Relaxed structures from a DFT study of one Br atom on free-standing monolayer 1H-WS2 with two S vacancies, one in each face and as close as they can be

They can include metastable forms, forms that only their symmetry keeps from distorting, and reference structures, such as a clean host or a free molecule. Many lattices were held, and may come from another functional. Learned potentials proposed many of the starting structures, and made any amorphous part.

A sheet (1 Br, 52 S and 27 W atoms, net moment 1 μB), relaxed in r2SCAN+rVV10:
80
Lattice="14.2861 8.2481 0 -14.2861 8.2481 0 0 0 17" pbc="T T F"
S -4.747 2.744 6.729
S 4.736 2.734 6.71
S -0.006 5.45 6.74
S -6.362 5.501 6.708
S -3.169 5.479 6.717
S 3.156 5.468 6.708
S 6.361 5.5 6.698
S 9.579 5.532 6.736
S -7.972 8.248 6.708
S -1.584 8.241 6.708
S 1.582 8.237 6.706
S 4.764 8.245 6.697
S -4.764 8.253 6.696
S 7.971 8.254 6.714
S -6.343 11.008 6.698
S -3.153 11.026 6.712
S 0.003 11.016 6.727
S 3.161 11.014 6.717
S 6.344 11.005 6.71
S 4.719 13.766 6.741
S 1.516 2.634 6.788
S -1.551 2.669 6.789
S -11.243 8.24 6.785
S 11.237 8.284 6.809
S -1.491 13.844 6.809
S 1.54 13.822 6.785
W -0.014 3.639 8.342
W 3.162 3.644 8.284
W -6.353 3.669 8.272
W -3.176 3.665 8.304
W 6.346 3.664 8.255
W -7.949 6.42 8.274
W -4.767 6.419 8.26
W -1.59 6.41 8.277
W 1.584 6.403 8.272
W 4.759 6.405 8.253
W 7.949 6.419 8.269
W 11.151 6.439 8.335
W -9.549 9.164 8.284
W -6.359 9.169 8.253
W -3.174 9.172 8.258
W 0.001 9.162 8.269
W 3.174 9.16 8.26
W 6.354 9.162 8.26
W 9.536 9.172 8.302
W -4.752 11.924 8.268
W -1.574 11.923 8.299
W 1.586 11.916 8.302
W 4.755 11.915 8.278
W 3.147 14.664 8.343
W -1.532 0.953 8.44
W -12.799 9.097 8.392
W 0.067 14.704 8.434
S -4.782 2.76 9.848
S 4.768 2.753 9.827
S -6.352 5.507 9.825
S -3.19 5.519 9.836
S 3.179 5.493 9.825
S 6.349 5.496 9.814
S 9.523 5.498 9.843
S 1.591 8.243 9.824
S 4.764 8.237 9.813
S 7.927 8.247 9.833
S -7.938 8.256 9.826
S -4.769 8.258 9.812
S -1.594 8.252 9.824
S -6.352 11 9.813
S -3.179 10.992 9.83
S -0.001 10.977 9.845
S 3.182 10.976 9.836
S 6.348 10.991 9.827
S 1.606 2.739 9.886
S -1.626 2.797 9.927
S -9.509 5.49 9.856
S -0.001 5.515 9.854
S -11.108 8.269 9.888
S 11.081 8.263 9.905
S -1.584 13.717 9.9
S 1.607 13.692 9.925
Br 14.267 8.239 10.304

A sheet (1 Br, 52 S and 27 W atoms, net moment 1 μB), relaxed in r2SCAN+rVV10:
80
Lattice="14.2861 8.2481 0 -14.2861 8.2481 0 0 0 17" pbc="T T F"
S -1.568 2.625 5.667
S 1.522 2.625 5.663
S -6.376 5.486 5.668
S -3.186 5.454 5.667
S -0.021 5.452 5.666
S 3.144 5.457 5.663
S 6.334 5.485 5.668
S -11.25 8.247 5.667
S -7.989 8.239 5.668
S -4.784 8.232 5.67
S -1.608 8.227 5.667
S 1.565 8.225 5.667
S 4.741 8.234 5.668
S 7.946 8.238 5.666
S 11.207 8.25 5.668
S -9.557 10.974 5.666
S -6.366 10.986 5.669
S -3.178 11.004 5.666
S -0.021 10.994 5.665
S 3.135 11.003 5.665
S 6.325 10.986 5.667
S 9.514 10.976 5.666
S -4.754 13.748 5.669
S 4.713 13.748 5.668
S -1.537 13.822 5.666
S 1.494 13.821 5.667
W -3.175 3.61 7.224
W -0.024 3.595 7.22
W 3.137 3.616 7.222
W -7.975 6.406 7.224
W -4.777 6.39 7.224
W -1.604 6.383 7.223
W 1.563 6.38 7.223
W 4.735 6.392 7.222
W 7.933 6.406 7.223
W -12.896 9.043 7.218
W -6.382 9.149 7.224
W 6.34 9.149 7.223
W 12.847 9.053 7.221
W -9.592 9.151 7.224
W -3.191 9.158 7.223
W -0.022 9.151 7.223
W 3.148 9.159 7.223
W 9.548 9.151 7.223
W -7.961 11.896 7.224
W -4.769 11.91 7.223
W -1.585 11.936 7.221
W 1.543 11.935 7.222
W 4.727 11.909 7.222
W 7.918 11.897 7.224
W -3.143 14.678 7.222
W 3.103 14.675 7.222
W -0.021 14.839 7.22
S 1.526 2.625 8.737
S -1.563 2.624 8.778
S -6.376 5.485 8.78
S -3.184 5.455 8.781
S -0.022 5.45 8.778
S 3.146 5.458 8.781
S 6.333 5.486 8.779
S -11.251 8.247 8.775
S -7.989 8.238 8.781
S -4.784 8.233 8.778
S -1.608 8.227 8.779
S 1.565 8.226 8.78
S 4.741 8.234 8.777
S 7.945 8.238 8.78
S 11.209 8.25 8.776
S -9.557 10.974 8.783
S -6.366 10.985 8.779
S -3.176 11.005 8.78
S -0.021 10.995 8.779
S 3.134 11.004 8.78
S 6.324 10.985 8.779
S 9.515 10.974 8.781
S -4.753 13.749 8.777
S 4.712 13.746 8.777
S -1.535 13.824 8.775
S 1.494 13.822 8.775
Br 1.576 3.068 11.337
